{"formula": "HfO₂:Y,Ce (P21/c monoclinic), Y on 12.5% and Ce on 6.25% of cation sites, compensating vacancies on 3.12% of O sites", "case": "stress-free, one quasi-random Hf26Y4Ce2O62 cell", "xc": "r2SCAN meta-GGA", "εr^S (static, mean)": 18.4, "smallest eigenvalue of the static εr tensor at zero strain change": 16.5, "median principal value of the static relative permittivity tensor, constant strain": 18.4, "largest eigenvalue of the static dielectric tensor at fixed strain": 20.3}
{"formula": "barium-doped tetragonal Hf₀.₅Zr₀.₅O₂ (space group P42/nmc) with Ba on 3.12% of its cation sites and compensating vacancies on 1.56% of its O sites", "case": "clamped to the polar phase's (111) plane at +1% biaxial strain, in its own lowest orientation, one quasi-random Zr16Hf15BaO63 cell", "xc": "r2SCAN meta-GGA", "remark": "the same calculation in r2SCAN+rVV10 missed its lab check; the tetragonal cell is distorted, and is tetragonal only on average", "εr^S (static, mean)": 35.8, "out-of-plane static permittivity at fixed strain, fourfold axis about 55° from the film normal": 34.5, "smallest eigenvalue of the static εr tensor at zero strain change": 28.4, "median principal value of the static relative permittivity tensor, constant strain": 33.8, "largest eigenvalue of the static dielectric tensor at fixed strain": 45.2}
{"formula": "magnesium-doped tetragonal Hf₀.₅Zr₀.₅O₂ (space group P42/nmc) with Mg on 6.25% of its cation sites and compensating vacancies on 3.12% of its O sites", "case": "clamped to the polar phase's (001) plane at 0% biaxial strain, in its own lowest orientation, one quasi-random Hf15Zr15Mg2O62 cell", "xc": "r2SCAN meta-GGA", "remark": "the same calculation in r2SCAN+rVV10 missed its lab check; the tetragonal cell is distorted, and is tetragonal only on average", "εr^S (static, mean)": 32.9, "static permittivity normal to the film at fixed strain, with its fourfold axis in the film's plane": 36.7, "smallest eigenvalue of the static εr tensor at zero strain change": 20.4, "median principal value of the static relative permittivity tensor, constant strain": 36.3, "largest eigenvalue of the static dielectric tensor at fixed strain": 42.0}
{"formula": "tetragonal (P42/nmc) ZrO2 with Mg on 3.12% of the cation sites and compensating vacancies on 1.56% of the O sites", "case": "clamped to the polar phase's (001) plane at -1% biaxial strain, in its own lowest orientation, one quasi-random Zr31MgO63 cell", "xc": "r2SCAN+rVV10", "remark": "this method missed its lab check", "εr^S (static, mean)": 43.2, "static permittivity normal to the film at fixed strain, with its fourfold axis in the film's plane": 57.9, "smallest eigenvalue of the static εr tensor at zero strain change": 18.9, "median principal value of the static relative permittivity tensor, constant strain": 51.5, "largest eigenvalue of the static dielectric tensor at fixed strain": 59.1}
{"formula": "Ruddlesden-Popper Sr2TiO4", "case": "(001) film at +3% biaxial strain, space group Aea2, the ideal Ruddlesden-Popper cell's axes a ≤ b, single domain at 0 K and fixed strain", "xc": "DFT-LDA", "remark": "the same calculation in r2SCAN+rVV10 missed its lab check; functionals give different space groups; the cell is polar, so this may be a frozen ferroelectric's response", "avg. static dielectric constant κ": 67.6, "out-of-plane static dielectric constant": 15.9, "static k-value in the a direction": 93.4, "zero-frequency dielectric constant for E ∥ b": 93.4, "static relative permittivity along the c axis": 15.9}
{"formula": "monoclinic (P21/c) HfO2 with Mg on 3.12% of the cation sites and compensating vacancies on 1.56% of the O sites", "case": "clamped to the polar phase's (111) plane at +3% biaxial strain, in its own lowest orientation, one quasi-random Hf31MgO63 cell", "xc": "r2SCAN+rVV10", "remark": "not checked against measurements", "εr^S (static, mean)": 18.2, "ε⊥ at constant strain (long axis ≈55°, twofold axis ≈55° to the film normal, normal within the obtuse monoclinic angle)": 18.8, "one third of the trace of the optical dielectric tensor": 4.62, "smallest eigenvalue of the static εr tensor at zero strain change": 15.1, "median principal value of the static relative permittivity tensor, constant strain": 19.1, "largest eigenvalue of the static dielectric tensor at fixed strain": 20.5}
{"formula": "Si-doped monoclinic (P21/c) ZrO₂ with 6.25% of the cation sites substituted, the dopants filling adjacent cation planes in turn, normal to the polar phase's c axis", "case": "stress-free, Zr30Si2O64 cell", "xc": "HSE06 hybrid DFT", "εr^S (static, mean)": 18.6, "smallest eigenvalue of the static εr tensor at zero strain change": 16.0, "median principal value of the static relative permittivity tensor, constant strain": 18.6, "largest eigenvalue of the static dielectric tensor at fixed strain": 21.2}
{"formula": "polar orthorhombic (Pca21) ZrO2 with Cr on 6.25% of the cation sites and compensating vacancies on 1.56% of the O sites", "case": "stress-free, one quasi-random Zr30Cr2O63 cell", "xc": "r2SCAN meta-GGA", "εr^S (static, mean)": 25.1, "static dielectric constant along the long a axis at fixed strain": 21.2, "ε22^S (static)": 26.7, "static relative permittivity εr along the polar c-axis at constant strain": 27.5}
{"formula": "vacancy-compensated Fe-doped Pca2₁ ZrO₂, Fe on 12.5% of cation sites and vacancies on 3.12% of O sites", "case": "stress-free, one quasi-random Zr28Fe4O62 cell", "xc": "r2SCAN+rVV10", "εr^S (static, mean)": 27.9, "static dielectric constant along the long a axis at fixed strain": 22.1, "ε22^S (static)": 27.8, "static relative permittivity εr along the polar c-axis at constant strain": 33.7}
{"formula": "vacancy-compensated Sr-doped Pca2₁ Hf₀.₅Zr₀.₅O₂, Sr on 6.25% of cation sites and vacancies on 3.12% of O sites", "case": "(111) film at +2% biaxial strain, one quasi-random Hf15Zr15Sr2O62 cell", "xc": "DFT-LDA", "remark": "not checked against measurements; linear only in small fields", "εr^S (static, mean)": 28.2, "ε⊥ (static, normal to the film plane, fixed strain)": 30.3, "static dielectric constant along the long a axis at fixed strain": 24.8, "ε22^S (static)": 27.1, "static relative permittivity εr along the polar c-axis at constant strain": 32.7}
{"formula": "monoclinic (P21/c) Hf0.5Zr0.5O2 with Nd on 12.5% of the cation sites and compensating vacancies on 3.12% of the O sites", "case": "stress-free, one quasi-random Hf14Zr14Nd4O62 cell", "xc": "DFT (PBEsol)", "εr^S (static, mean)": 19.8, "smallest eigenvalue of the static εr tensor at zero strain change": 16.9, "median principal value of the static relative permittivity tensor, constant strain": 20.3, "largest eigenvalue of the static dielectric tensor at fixed strain": 22.1}
{"formula": "polar orthorhombic (Pca21) Hf0.5Zr0.5O2 with Ge on 3.12% of the cation sites and uncompensated vacancies on 1.56% of the O sites", "case": "stress-free, one quasi-random Zr16Hf15GeO63 cell", "xc": "r2SCAN meta-GGA", "remark": "not checked against measurements", "εr^S (static, mean)": 24.2, "one third of the trace of the optical dielectric tensor": 4.91, "static dielectric constant along the long a axis at fixed strain": 22.0, "ε22^S (static)": 25.3, "static relative permittivity εr along the polar c-axis at constant strain": 25.3}
{"formula": "P42/nmc Hf₀.₅Zr₀.₅O₂ containing 6.25 cation% Al, 6.25 cation% Y and compensating vacancies on 3.12% of O sites", "case": "stress-free, one quasi-random Hf14Zr14Al2Y2O62 cell", "xc": "r2SCAN meta-GGA", "remark": "the same calculation in r2SCAN+rVV10 missed its lab check; the tetragonal cell is distorted, and is tetragonal only on average", "εr^S (static, mean)": 27.6, "smallest eigenvalue of the static εr tensor at zero strain change": 24.0, "median principal value of the static relative permittivity tensor, constant strain": 27.5, "largest eigenvalue of the static dielectric tensor at fixed strain": 31.4}
{"formula": "La,Si-codoped polar orthorhombic (Pca2_1) Hf₀.₅Zr₀.₅O₂ with La on 12.5% and Si on 6.25% of the cation sites and compensating vacancies on 3.12% of the O sites", "case": "stress-free, one quasi-random Hf13Zr13La4Si2O62 cell", "xc": "r2SCAN meta-GGA", "remark": "the polar phase is strongly distorted", "εr^S (static, mean)": 25.6, "static dielectric constant along the long a axis at fixed strain": 24.8, "ε22^S (static)": 24.7, "static relative permittivity εr along the polar c-axis at constant strain": 27.3}
{"formula": "tetragonal (P42/nmc) ZrO2 with La on 6.25% of the cation sites and V on 6.25% of the cation sites", "case": "stress-free, one quasi-random Zr28La2V2O64 cell", "xc": "DFT-LDA", "remark": "the same calculation in r2SCAN+rVV10 missed its lab check", "εr^S (static, mean)": 35.7, "smallest eigenvalue of the static εr tensor at zero strain change": 28.9, "median principal value of the static relative permittivity tensor, constant strain": 32.1, "largest eigenvalue of the static dielectric tensor at fixed strain": 46.0}
{"formula": "anatase TiO2 with 2 Ga for Ti and 1 O vacancy in 12 formula units", "case": "lowest arrangement found, stress-free, space group C2/m, the ideal anatase cell's axes a ≤ b, single domain at 0 K and fixed strain", "xc": "DFT-LDA", "remark": "the same calculation in r2SCAN+rVV10 missed its lab check", "avg. static dielectric constant κ": 29.3, "static k-value in the a direction": 31.4, "zero-frequency dielectric constant for E ∥ b": 35.6, "static relative permittivity along the c axis": 21.0}